Computed values

## gaseous CoCp(CO)(py), name: carbonyl(cyclopentadienyl)(pyridine)cobalt
G0W0@ωB97X-D3(BJ)//ωB97X-D3(BJ) results
remark: not checked against measurements; a ground state's spin is unsure
binding energy of occupied level 19 (counted from the highest, with levels of like energy grouped): 12.9 eV
binding energy of occupied level 20 (counted from the highest, with levels of like energy grouped): 13.0 eV
binding energy of occupied level 21 (counted from the highest, with levels of like energy grouped): 13.6 eV
binding energy of occupied level 22 (counted from the highest, with levels of like energy grouped): 14.3 eV
binding energy of occupied level 23 (counted from the highest, with levels of like energy grouped): 14.4 eV
binding energy of occupied level 24 (counted from the highest, with levels of like energy grouped): 14.5 eV

## In-Ga-Zn oxide (amorphous, 4:1:1 metal atomic ratio), Zn atom (bonded to 3 O; to 4 O without the defect; 1.69 Å from the defect) at an O vacancy (charge 0; the missing O was bonded to 2 In, 1 Ga and 1 Zn; nearest metals Zn at 1.7 Å, Ga at 1.7 Å, In at 2.4 Å, In at 2.4 Å and Ga at 3.3 Å)
HSE06 on r2SCAN geometries results
remark: such values missed their lab check; a learned potential made the glass; the sign means little, as η is near 1
quadrupole coupling C_Q of ⁶⁷Zn: 21.8 MHz

## aqueous Si-Si bond oxidation reaction Si(OH)3-Si(SiH3)3 + H2O2 (cluster model of silicon), explicit solvation by 3 extra H2O, etchant conc. 1 M, nonconcerted oxidation, alternate mechanism to the lowest found
PBE0-D3(BJ)/SMD//B3LYP-D4 results
remark: this method missed its lab check
Gibbs energy barrier at 25 °C (largest rise from the reactants or any minimum reached first): 79.5 kJ/mol

## BP in F-43m, (111) slab, B atom 2.42 Å below the topmost atom on the B-terminated side of a relaxed 18.3 Å thick (1×1) slab, other side P-terminated, cleaved between planes 1.96 Å apart
r²SCAN results
remark: may depend on the slab's thickness
outward displacement from the bulk site: -0.02 Å
lateral displacement from the bulk site: 0.00 Å
Bader charge: 0.54 e
shortest B-P distance: 1.956 Å
atomic magnetic moment: 0.04 μB

## MoSi2 in I4/mmm, V_Mo–V_Si complex
r²SCAN results
remark: not checked against measurements; a lower path may exist; uses lower magnetic states in which it wasn't relaxed
migration volume (along c): 1.4 Å³
Vineyard attempt frequency (along c): 1100 THz
magnitude of the saddle's imaginary frequency (along c): 4.5 THz

## CNC(CH3)NC* dissociation to CNC(CH2)NC* + H* at the (111) surface of nickel
r2SCAN+rVV10//rev-vdW-DF2 results
remark: the same calculation in rev-vdW-DF2 missed its lab check
activation barrier from the adsorbed reactant: 1.79 eV

## NH/TiN(111) (1 ML, bulk-continuation N sites), Cl atom (bonded to Zr; accepting an H bond from N; one of 4 alike) of intact adsorbed ZrCl4, at a coverage of 1.08/nm²
PBEsol ΔSCF on r2SCAN+rVV10 geometries results
remark: its lab check passed, but had no case like this; an idealized termination
core-level Cl 2p3/2 binding energy (from the Fermi level, calibrated to one measured line): 197.96 eV

## Fe on Ga's site near the interface of SiO2 on the polar faces of GaN, 3.2 Å into the GaN from interface 1, the Ga face, (0001), of GaN against SiO2
TASK results
remark: one site in one model; shallow levels aren't counted
stable charge with the Fermi level at the VBM of GaN: 0.00 e
stable charge with the Fermi level at the CBM of GaN: -1 e

## freestanding ZrO2 membrane with (001) faces and 6 cation layers, derived from the antipolar orthorhombic Pbca polymorph, top and bottom surfaces each with 2 H2O added per 53 Å², Miller indices of the 10.1 × 5.3 × 5.1 Å cell
PBEsol on r2SCAN+rVV10 geometries results
remark: the same calculation in r2SCAN+rVV10 missed its lab check; the bare film is only metastable
energy change from the bare film (per H2O taken up, negative if favorable): -2.052 eV

## clean Si(111) 2×2 surface with Si adatoms, neutral N atom on Si's site, surface cell area 1.54 nm²
RPBE//r2SCAN+rVV10 results
remark: r2SCAN+rVV10 missed its lab check; includes a rearrangement of the surface
segregation energy from the sixth atomic layer to an adatom's place (negative if favourable): -0.35 eV
segregation energy from the sixth atomic layer to the top atomic layer (a site that bears an adatom) (negative if favourable): -1.10 eV
segregation energy from the sixth atomic layer to the top atomic layer (a threefold site) (negative if favourable): -2.17 eV
segregation energy from the sixth atomic layer to the second atomic layer (negative if favourable): -1.13 eV
segregation energy from the sixth atomic layer to the third atomic layer (negative if favourable): -1.06 eV

## theta-Al2O3, Hf replacing Al paired with Mg replacing Al, charge -1, spin 1/2, on the Al site with 6 O at a mean 1.93 Å and the Al site with 6 O at a mean 1.93 Å, about C1 symmetry, nucleus: Mg with 6 O at 1.97 to 2.19 Å, part of the defect, 3.15 Å from the atom with the most spin
HSE results
remark: the isotropic part lacks core polarization
isotropic ²⁵Mg hyperfine coupling a: 0.09 MHz
axial ²⁵Mg hyperfine coupling b (A∥ = a + 2b): -0.08 MHz

## Ta2N in P-31m, Ar trapped at a vacancy of Ta, Ar next to 4 N and 5 Ta
r²SCAN results
vibrational energy ħω of Ar in the fixed host (lowest of three modes): 28 meV
vibrational energy ħω of Ar in the fixed host (middle of three modes): 28 meV
vibrational energy ħω of Ar in the fixed host (highest of three modes): 36 meV

## gas-phase Cu(Me-amd) + H -> Cu(CH3NC(CH3)NCH2) + H2, Me-amd: N,N'-dimethylacetamidinate
transition-state theory with Eckart tunneling on PBE0-D3(BJ)//ωB97X-D3(BJ) results
remark: not checked against measurements; in ωB97M-V at 300 °C it's limited by collisions, so only an upper bound; overstated, as the saddle lies below the reactants
log10 of the rate constant in cm³ molecule⁻¹ s⁻¹ (100 °C, high-pressure limit): -8.7
log10 of the rate constant in cm³ molecule⁻¹ s⁻¹ (200 °C, high-pressure limit): -8.6
log10 of the rate constant in cm³ molecule⁻¹ s⁻¹ (300 °C, high-pressure limit): -8.6
log10 of the rate constant in cm³ molecule⁻¹ s⁻¹ (400 °C, high-pressure limit): -8.5

## ordered Hf0.5Zr0.5O2 in Pc, W replacing Hf paired with H in an interstitial position, net spin moment: 0 μB for charge +3, 1 μB for charge +2
r²SCAN results
remark: the pair isn't bound at some charges; such values missed their lab check
emission width at 0 K (electron capture at charge +3): 0.49 eV

## homogeneous gas reaction in which Ru(CH2CHCH2)2 oxidatively adds CH4 to afford RuH(CH2CHCH2)2(CH3)
ωB97X-D3(BJ) results
remark: a species has a lower, rearranged form
Hirshfeld charge on the Ru in the product: 0.36 e

## zinc-blende SiGe in F-43m, P on Si's site next to a vacancy of Si, an ordered alloy, net spin 2 μB at charge -1 and 1 μB at charge -2
HSE results
remark: the same atoms are lower as another defect; the spin is unsure; such barriers missed their lab check, and real ones can be far lower
Marcus capture barrier (electron capture at charge -1): 0.01 eV
Marcus capture barrier (hole capture at charge -2): 0.61 eV